Task: estimate the result of a mean-field microkinetic model on RPBE//rev-vdW-DF2 (worse than guessing on published processes) for thermal ALD of NiAl on Al-terminated NiAl(100) from Ni(dmap)2, then Al(N(CH3)2)3, then H2 (doses: 10 Pa for 2 s then 100 Pa for 10 s then 100 Pa for 10 s, with 5 s purges, dmap: 1-dimethylamino-2-propoxide) (remark: this model missed its lab check; growth from the precursor alone may be false; the precursor already loosens a ligand as it lands; the model has no sink for the precursor's carbon, so any that stays limits growth; saturation is unsure, as dense layers rebuild the surface; unlimited, CVD-like growth from an endless supply of gas, with solid C favoured; the amount may depend on the film's assumed reach; not yet steady).
Answer: net Al deposition per ALD cycle at 200 °C 29 atoms/nm² and net Ni deposition per ALD cycle at 200 °C 21 atoms/nm²

Task: estimate the result of a mean-field microkinetic model on optB88-vdW//rev-vdW-DF2 (worse than guessing on published processes) for thermal ABC-type ALD of Ni2Al3 (A = Ni(CO)4, B = AlCl3, C = H2) on Al-terminated Ni2Al3(10-11) (doses: 10 Pa for 2 s then 100 Pa for 10 s then 100 Pa for 10 s, with 5 s purges) (remark: this model missed its lab check; growth from the precursor alone may be false; the model has no sink for the precursor's carbon, so any that stays limits growth; unlimited, CVD-like growth from an endless supply of gas, off the film's composition, with solid C favoured; not yet steady).
Answer: net Al deposition per ALD cycle at 200 °C 0.00 atoms/nm², net Ni deposition per ALD cycle at 200 °C 82 atoms/nm², net Al deposition per ALD cycle at 400 °C 0.022 atoms/nm² and net Ni deposition per ALD cycle at 400 °C 4500 atoms/nm²

Task: estimate the result of a mean-field microkinetic model on r²SCAN+rVV10//rev-vdW-DF2 (worse than guessing on published processes) for thermal ALD of RuAl on Al-terminated RuAl(100) from Ru(EtCp)2, then Al(C2H5)3 (doses: 10 Pa for 2 s then 100 Pa for 10 s, with 5 s purges) (remark: this model missed its lab check; depends on steps whose barriers are unknown; the model has no sink for the precursor's carbon, so any that stays limits growth; the cycles deposit an excess of the co-reactant's metal, with solid Al4C3 favoured; the co-reactant alone keeps depositing its own metal).
Answer: net Al deposition per ALD cycle at 400 °C 71000 atoms/nm² and net Ru deposition per ALD cycle at 400 °C 0.00 atoms/nm²

Task: estimate the result of a mean-field microkinetic model on RPBE//rev-vdW-DF2 (worse than guessing on published processes) for thermal ALD of CuAl on Al/Cu-terminated η2-CuAl(001) (axes b < c < a) from Cu(hfac)2, then AlCl3, then H2 (doses: 10 Pa for 2 s then 100 Pa for 10 s then 100 Pa for 10 s, with 5 s purges, hfac: hexafluoroacetylacetonate) (remark: this model missed its lab check; the precursor already loosens a ligand as it lands; the model has no sink for the precursor's carbon, so any that stays limits growth; saturation is unsure, as dense layers rebuild the surface; no growth of CuAl, with solid Al2O3 favoured; that may be false, as this functional puts deposition too far uphill; not yet steady).
Answer: net Al deposition per ALD cycle at 200 °C -0.018 atoms/nm² and net Cu deposition per ALD cycle at 200 °C -0.018 atoms/nm²